With r²SCAN, we obtain for MgZn5S6 [Pmm2] a density ρ of 3.749 g cm⁻³, a mean nearest-neighbor separation of 2.342 angstrom, a lattice constant a of 3.840 angstrom, a b-axis length of 11.54 angstrom, a unit-cell parameter c of 5.433 angstrom and a mean distance d_avg of the 4 nearest atoms from the S site of 2.354 angstrom.
Calculations on anti-CdI2-type Ti2O with r²SCAN yield a volume per atom of 12.1 Å3/atom.
With PET-OMat-S (machine-learned potential), we obtain for TaPd2 [Immm] (under biaxial strain of +2.4% in the (001) plane) a lowest ω_opt(Γ) (< 0 if imaginary) of 104.0 1/cm.
With PET-OMat-S (machine-learned potential), we obtain for V2Mn3Al [Cmmm] a G_VRH of 96.91 GPa, an E_Hill of 235.8 GPa, a Poisson's ratio (Voigt–Reuss–Hill average) of 0.216, a longitudinal acoustic velocity (polycrystalline average) of 6.354 km s⁻¹, an isotropic aggregate V_S of 3.822 km s⁻¹ and a θ_D^el of 545.9 K.